Simulation summary

formula & symmetry & theory & result \\
\hline
C₄H₉Cl₃Sn & P2₁/m & r²SCAN+rVV10 & hole mass (along c) 0.79 m_e; hole mass (along b) 10 m_e \\
GaSr₃P₃ & Pnma & r²SCAN+SOC & valence spin splitting 0.00 meV; valence spin splitting coefficient α 0.00 eV Å; conduction spin splitting 0.00 meV; conduction spin splitting coefficient α 0.00 eV Å \\
La3Co4Zn2 & C2/m & DFT-r2SCAN & elastic constant (C46) 2.7 GPa \\
ZnInGaTe2Se2 & P1 & r²SCAN+rVV10 & nearest neighbours (Ga–Se) 2.43 Å; nearest neighbours (Zn–Se) 2.46 Å; nearest neighbours (In–Se) 2.61 Å; nearest neighbours (Ga–Te) 2.62 Å \\
Co5Ni & P-62m & DFT-r2SCAN & nearest neighbours (Co–Co) 2.46 Å; nearest neighbours (Co–Ni) 2.46 Å \\
TiGaF₅ & C2/c & r²SCAN+U & distance to the next valence band 0.72 eV \\
delafossite AgInO2 & R-3m & DFT-r2SCAN & bulk over shear modulus 4.01; longitudinal sound speed 4.86 km/s; transverse sound speed 2.10 km/s; mean sound speed 2.37 km/s; Debye temperature 288 K; minimum lattice thermal conductivity 0.84 W/(m K) \\
InCl₄ & C2/m & r²SCAN+rVV10 & mean Bader basin volume (In) 13.5 Å³; mean Bader basin volume (Cl) 30.5 Å³ \\